Simulation summary

In3BiK4O8 [R-3m, rhombohedral] was studied in r2SCAN, where its energy separation between the two highest valence bands equals 1.52 eV.

Within r2SCAN+rVV10, C7H13BCl3NTi [P21] is found to have an energy separation between the two highest valence bands of 0.00 eV.

RhSi2O13P3 [P321, trigonal] was studied in r2SCAN, where its energy separation between the two highest valence bands equals 0.08 eV.

(HCl)(HI) [Cm] was studied in r2SCAN+rVV10, where its energy separation between the two highest valence bands equals 0.50 eV.

CdGa2TeSe3 [P1] was studied in r2SCAN+rVV10, where its energy separation between the two highest valence bands equals 0.09 eV.

Within r2SCAN, strontium niobium oxynitride [P4mm, tetragonal] is found to have an energy separation between the two highest valence bands of 0.71 eV.

Within r2SCAN, Zn2Si2AsP3 [C2] is found to have an energy separation between the two highest valence bands of 0.07 eV.

BeLi2Br4 [I-42m, tetragonal] was studied in r2SCAN+rVV10, where its energy separation between the two highest valence bands equals 0.06 eV.

Within r2SCAN+rVV10, Cs2Rb5O2Br3 [I4/mmm] is found to have an energy separation between the two highest valence bands of 0.00 eV.

Rb5I4Br [I4/mmm] was studied in r2SCAN+rVV10, where its energy separation between the two highest valence bands equals 0.00 eV.

Ac2SmTl3Se6 [C2/m, monoclinic] was studied in r2SCAN+rVV10, where its energy separation between the two highest valence bands equals 0.98 eV.

C15H21N2P [P-1, triclinic] was studied in r2SCAN+rVV10, where its energy separation between the two highest valence bands equals 0.01 eV.

AcLaO2Se [I4mm, tetragonal] was studied in r2SCAN, where its energy separation between the two highest valence bands equals 0.00 eV.

Within r2SCAN+rVV10, C12H16Cl4N2Pd [C2/m, monoclinic] is found to have an energy separation between the two highest valence bands of 0.00 eV.

Pb2PoS [R-3m] was studied in r2SCAN+rVV10, where its energy separation between the two highest valence bands equals 0.39 eV.

SnScAgSe3 [Pnma, orthorhombic] was studied in r2SCAN+rVV10, where its energy separation between the two highest valence bands equals 0.00 eV.

C6H6AgClO4 [Cmcm] was studied in r2SCAN+rVV10, where its energy separation between the two highest valence bands equals 0.00 eV.

Within r2SCAN+rVV10, InTl3Li2Br6 [C2/m, monoclinic] is found to have an energy separation between the two highest valence bands of 0.84 eV.

Within r2SCAN, InScZnS3 [Cmcm, orthorhombic] is found to have an energy separation between the two highest valence bands of 0.74 eV.

AgLi2Cl3 [Fdd2, orthorhombic] was studied in r2SCAN, where its energy separation between the two highest valence bands equals 0.00 eV.

Within r2SCAN, La3TeO9B [P63, hexagonal] is found to have an energy separation between the two highest valence bands of 0.00 eV.

PaBa2RbO5 [Immm, orthorhombic] was studied in r2SCAN, where its energy separation between the two highest valence bands equals 0.25 eV.

zinc gallium telluride [P-42m, tetragonal] was studied in r2SCAN+rVV10, where its energy separation between the two highest valence bands equals 0.00 eV.

C6H14S2Te [P-1] was studied in r2SCAN+rVV10, where its energy separation between the two highest valence bands equals 0.02 eV.